Simulation summary

r²SCAN gives Fe₅Co₂ [I4/mmm] an electronic DOS at the Fermi energy of 0.35 per eV per atom. r²SCAN predicts that MgCuAgAl [F-43m] has an electronic DOS at the Fermi energy of 0.20 per eV per atom.